Calculated properties

## La3MgAl2O9 (lanthanum magnesium aluminum oxide) (P-3m1)
HSE06 results
magnitude of the largest O magnetic moment within atomic spheres: 0.14 Bohr magnetons